Simulation summary

According to transition-state theory on rev-vdW-DF2//r2SCAN+rVV10, the reaction O-H* + ZrCl4 → O-ZrCl3* + HCl at a full inhibitor layer of (dimethylamino)trimethylsilane (bound by SiMe3(NMe2) + H* → SiC3H9* + C2H7N; 2.5 per nm²), less one molecule per cell, on non-crystalline HfO$_{2}$ with 6.7 surface OH groups per square nanometer (in-plane cell area 1.19 nm², pressure of the gas 10 Pa) (remark: not checked against measurements; one patch of a glass that a learned potential made; with estimated vibrations) has an Arrhenius activation energy at 250 °C, relative to the adsorbed state of 0.72 eV, a base-10 logarithm of the unimolecular rate constant from the adsorbed state in s⁻¹ at 250 °C of 6.2, a log10(k$_{rev}$/s⁻¹) at 250 °C of 9.7 and a log10 of the probability of reaction per gas-surface collision at 250 °C of 0.0. At the transition-state theory on r2SCAN+rVV10 level, the reaction O-H* + Ni(dmap)2 → O-Ni(dmap)* + Hdmap (Ni(dmap)2 = bis(1-dimethylamino-2-propoxo)nickel) at a full inhibitor layer of (dimethylamino)trimethylsilane (bound by SiMe3(NMe2) + H* → SiC3H9* + C2H7N; 0.7 per nm²) on methyl-terminated amorphous SiO$_{2}$ with residual OH (2.8 Si-CH$_{3}$ and 1.4 OH per nm²), a model of SiOCH (in-plane cell area 1.45 nm², pressure of the gas 10 Pa) (remark: not checked against measurements; an unconfirmed saddle; one patch of a glass that a learned potential made; the slab may have a lower form; with estimated vibrations) shows an Arrhenius activation energy at 250 °C, relative to the adsorbed state of 0.66 eV, a log10 of the attempt frequency for reaction from the adsorbed state in s⁻¹ at 250 °C of 14.2, a base-10 logarithm of the unimolecular rate constant from the adsorbed state in s⁻¹ at 250 °C of 7.9 and a log10 of the probability of reaction per gas-surface collision at 250 °C of -6.6. According to transition-state theory on optB88-vdW//r2SCAN+rVV10, the reaction MoCl5 → MoCl4* + Cl* at a full inhibitor layer of aniline (bound by aniline → C6H6N* + ½ H2; 4.0 per nm²) on Ru(0001)-(2×2)-O (0.25 ML, hcp sites) (in-plane cell area 1.76 nm², pressure of the gas 10 Pa) (remark: not checked against measurements; each molecule is taken to wait as the bound ion; from a constrained structure, not a true saddle; the adsorbed precursor is ionized, so this holds only at about one per cell; the top may be a constrained point on the way into the layer; with estimated vibrations) has an Arrhenius activation energy at 400 °C, relative to the adsorbed state of 0.81 eV, a base-10 logarithm of the unimolecular rate constant from the adsorbed state in s⁻¹ at 400 °C of 6.0 and a base-10 logarithm of the per-site forward rate in s⁻¹ at 400 °C, assuming no reverse reaction of 3.6. According to transition-state theory on optB88-vdW//r2SCAN+rVV10, the reaction Hf(NMe2)4 → C8H23HfN4* + H* (by C-H scission; Hf(NMe2)4 = tetrakis(dimethylamido)hafnium) at a full inhibitor layer of butyltrihydroxysilane (bound by Si(nBu)(OH)3 → SiC4H11O3* + ½ H2; 5.4 per nm²) on pristine Cu(111) (in-plane cell area 1.48 nm², pressure of the gas 10 Pa) (remark: not checked against measurements; a surface atom is drawn up, over an unknown barrier; from a constrained structure, not a true saddle; the reference layer relaxed to a lower form; with estimated vibrations) has an Arrhenius activation energy at 250 °C, relative to the adsorbed state of 2.84 eV, a base-10 logarithm of the unimolecular rate constant from the adsorbed state in s⁻¹ at 250 °C of -17.4 and a log10 of the probability of reaction per gas-surface collision at 250 °C of -30.7.